DD-RSH-CAM predicts that substitutional As on the B site in h-BN (P63/mmc) has a nearest-neighbour As–N distance, charge state -2 of 1.85 Å and an off-centre displacement of the As atom at charge -2 of 1.06 Å.
HSE predicts that As at an interstitial site in monoclinic ordered In0.125Al0.875N (Cm) (alloy with ordered site occupancies) (remark: the guest may have taken a host atom's site) has a nearest-neighbour As–N distance, charge state +5 of 1.78 Å.
DD-RSH-CAM predicts that substitutional As on the N site in AlN has a nearest-neighbour As–N distance, charge state +6 of 1.85 Å, an off-centre displacement of the As atom at charge +6 of 1.48 Å, a nearest-neighbour As–N distance, charge state +3 of 1.94 Å, an off-centre displacement of the As atom at charge +3 of 0.54 Å, a nearest-neighbour As–Al distance, charge state +1 of 2.27 Å and an off-centre displacement of the As atom at charge +1 of 0.14 Å.
DD-RSH-CAM predicts that substitutional As on the N site in orthorhombic Ta3N5 (8f Wyckoff site, 4 Ta neighbours, mean distance 2.12 Å) (remark: this charge state isn't settled) has a nearest-neighbour As–N distance, charge state +3 of 1.93 Å, an off-centre displacement of the As atom at charge +3 of 2.24 Å, a nearest-neighbour As–N distance, charge state 0 of 1.98 Å and an off-centre displacement of the As atom at charge 0 of 2.07 Å.